With TASK, we obtain for C_O+F near the a-SiO2/a-InGaZnO4 interface (model 2) (in the amorphous InGaZnO4, 4.0 Å away from interface 1) (remark: one site in one model; the glass itself may hold the carrier; includes a wider rearrangement of the stack; the same calculation in HSE06 missed its lab check) an ε(+3/+1) − E_VBM, a-InGaZnO4 of 1.84 eV.
Calculations on vacant O site near the boundary between non-crystalline Al2O3 and non-crystalline InGaZnO4 (3.1 Å deep in the a-Al2O3 layer measured from interface 2, bonded to 3 Al) with HISS (remark: one site in one model; one charge is only metastable; not converged with the cell's size; a lower structure may be missing; the same calculation in HSE06 missed its lab check) yield an ε(+2/+1) − E_VBM, a-InGaZnO4 of 4.85 eV and an ε(+2/0) − E_VBM, a-InGaZnO4 of 4.56 eV.
With TASK, we obtain for interstitial H near the interface of amorphous HfO2 on amorphous InGaZnO4 (5.2 Å into the amorphous HfO2 from interface 1, bonded to 1 O at charge +1, bonded to 2 Hf at charge -1) (remark: one site in one model; one charge is only metastable; not converged with the cell's size; the same calculation in HSE06 missed its lab check) an ε(+1/-1) − E_VBM, a-InGaZnO4 of 3.53 eV.